{"compound": "Li8ZnCdN4", "space_group": "No. 10", "method": "vdW-DF-C09", "remark": "doubtful: it includes the strain energy of another functional's geometry", "energy of mixing from Li4ZnN2 and Li4CdN2 in the R-3m structure [meV/atom]": 7.799}